Computed values

| Crystal | Case | Theory | Remark | Result |
|---|---|---|---|---|
| reaction Pt(acac)* + H* → Pt* + Hacac* on Pt(111) | Hacac: acetylacetone (enol), acac: acetylacetonate | RPBE//rev-vdW-DF2 | this method puts whole depositions too far uphill | reaction energy with each species adsorbed separately 1.12 eV |
| the reaction CH3C(CH3)OH* → CH3C(CH3)O* + H* on Rh(111) | - | RPBE//rev-vdW-DF2 | not checked against measurements | reaction energy with each species adsorbed separately -0.16 eV |
| CH<sub>3</sub>N(CH<sub>2</sub>)CH<sub>2</sub>CHN(CH<sub>3</sub>)CH<sub>3</sub>* → CH<sub>3</sub>N(CH<sub>2</sub>)CH<sub>2</sub>CHN(CH<sub>2</sub>)CH<sub>3</sub>* + H* on Co/Si-terminated CoSi(100) | - | RPBE//rev-vdW-DF2 | not checked against measurements | reaction energy with each species adsorbed separately 0.54 eV |
| cleavage of fluorine from surface-bound AlH<sub>2</sub>F, with AlH<sub>2</sub> and F both staying adsorbed, on Al<sub>3</sub>Ti(110) terminated by aluminum | - | r2SCAN+rVV10//rev-vdW-DF2 | this method puts whole depositions too far uphill | reaction energy with each species adsorbed separately 0.46 eV |
| clean Ru(0001) surface | reaction MoO2Cl2 → MoO2Cl* + Cl* at a full inhibitor layer of acetylacetone (enol) (bound by Hacac → C5H7O2* + ½ H2; 2.5 per nm²), 1.57 nm² of surface per supercell | r2SCAN+rVV10 | not checked against measurements; other bonds change too | adsorbed-product state energy with respect to the isolated reactants -0.83 eV |
| 2×1-reconstructed Ge(001), otherwise H-terminated | reaction SnH3* → SnH* + H2(g) (elimination from an adsorbed fragment; the group's H leaves with one of its own H atoms) at the two atoms of one dimer (Ge-SnH3 and Ge-H), slab model with a 2.56 nm² lateral cell | ωB97M-V//r2SCAN+rVV10 | not checked against measurements; the surface rearranged as it relaxed | reaction energy ΔE<sub>r</sub> to the isolated products 0.68 eV; surface reaction energy excluding product desorption 0.59 eV; product desorption energy 0.09 eV |
| (2×1)-reconstructed Si(100) carrying one H on every dimer atom | etch step (*Si)2Si(OH)2 + H2O2(g) → (*Si)Si(OH)3 + *Si(OH) (H2O2 breaking the Si-Si back bond; once the site has reacted with 1 H2O), periodic surface cell, 1.18 nm² in area | r2SCAN+rVV10 | not checked against measurements | reaction energy ΔE<sub>r</sub> from the isolated reactants to the product -4.99 eV |
| methyl-terminated amorphous SiO<sub>2</sub> with residual OH (2.8 Si-CH<sub>3</sub> and 1.4 OH per nm²), a model of SiOCH | reaction O-H* + SiPh(OMe)3 → O-SiPh(OMe)2* + MeOH (SiPh(OMe)3 = trimethoxy(phenyl)silane), 1.45 nm² of surface per supercell | rev-vdW-DF2//r2SCAN+rVV10 | not checked against measurements; one patch of a glass that a learned potential made; the slab may have a lower form | adsorbed-product state energy with respect to the isolated reactants -0.91 eV; ΔE, separated reactants → separated products -0.51 eV; reaction energy from the separated reactants to the separated products, with the surface annealed -0.67 eV; by-product desorption energy 0.40 eV |
| cleavage of chlorine from surface-bound SiClOCH<sub>3</sub>, with SiOCH<sub>3</sub> and Cl both staying adsorbed, on NbSi<sub>2</sub>(10-12) terminated by silicon | - | RPBE//rev-vdW-DF2 | not checked against measurements | reaction energy with each species adsorbed separately -0.72 eV |
| hydroxylated (-111) surface of monoclinic HfO<sub>2</sub>, with 2.3 terminal OH, 2.3 bridging OH and 2.3 H<sub>2</sub>O per nm² | etch step *Hf + *OH + HCl(g) → *Hf-Cl + H2O(g) (HCl turning OH into H2O), periodic surface cell, 1.31 nm² in area | HSE06-D3(BJ)//r2SCAN+rVV10 | not checked against measurements | E<sub>rxn</sub>, isolated reactants to isolated products -0.55 eV; ΔE from separated reactants to adsorbed products, prior to desorption -1.62 eV; E<sub>des</sub> of the gaseous product 1.06 eV |
| bare W(110) | reaction MoF6 → MoF5* + F* at a full inhibitor layer of pyridine (bound by pyridine → C5H4N* + ½ H2; 4.7 per nm²), less one molecule per cell,, 1.48 nm² cell | r2SCAN+rVV10 | not checked against measurements; the inhibitors move aside, over an unknown barrier | adsorbed-product state energy with respect to the isolated reactants -3.90 eV |
| CH<sub>3</sub>O* → HCHO* + H* on Al/Ir-terminated IrAl(110) | - | RPBE//rev-vdW-DF2 | not checked against measurements | reaction energy with each species adsorbed separately 0.13 eV |
| Ta(CH<sub>3</sub>O)(ads) + H(ads) → Ta(ads) + CH<sub>3</sub>OH(ads) on Si-terminated TaSi<sub>2</sub>(10-12) | - | rev-vdW-DF2 | this method puts whole depositions too far uphill | reaction energy with each species adsorbed separately 2.19 eV |
| reaction SiOH* → OH* + Si* on Si-terminated tetragonal WSi2(112) | - | RPBE//rev-vdW-DF2 | not checked against measurements | reaction energy with each species adsorbed separately -0.63 eV |
| iodine transfer from adsorbed SiBr<sub>2</sub>I<sub>2</sub> to the Si-terminated (10-11) surface of hexagonal MoSi<sub>2</sub> to form adsorbed SiBr<sub>2</sub>I | - | r2SCAN+rVV10//rev-vdW-DF2 | not checked against measurements; the surface itself rearranges | reaction energy with each species adsorbed separately -1.63 eV |
| AlH(CH<sub>3</sub>)Cl* → AlH(CH<sub>3</sub>)* + Cl* on Al/Co-terminated CoAl(110) | - | r2SCAN+rVV10//rev-vdW-DF2 | this method puts whole depositions too far uphill; the slab's lower magnetic state isn't used | reaction energy with each species adsorbed separately -0.51 eV |